The reaction Si-N + H2O → Si-OH + H-N of one molecule with one Si-N bond in SiBCN (amorphous, 8 at% H, model formula Si28B24N54C8H10) (at one 1.71 Å bond picked as typical, with the attacked Si bonded to 3 N and 1 C, and the leaving N to 1 H and 2 Si at angles of 114° and 128° to the bond, at the transition state) was studied in r2SCAN+rVV10 (remark: the glass is a bond-switching model; the attacked bond doesn't fully break), where its net charge on the attacked Si by Bader partitioning equals 3.01 e, its Bader charge on the leaving N atom equals -1.87 e, its partial charge (Bader) on the molecule's O equals -1.30 e and its AIM charge on the hydrogen atom being transferred equals 0.56 e.
MoCl5/fluorinated m-ZrO2(-111) (18.0 F nm⁻²) (coverage 0.75 per nm², intact) was studied in r2SCAN+rVV10 (remark: the surface is metastable, as it has a lower form; a bond of the surface opens), where its net QTAIM charge of the adsorbate equals 0.13 e, its adsorbate-induced shift of the vacuum level equals -0.46 eV and its size of the Hirshfeld-partitioned spin moment on the adsorbed species equals 0.97 μ_B.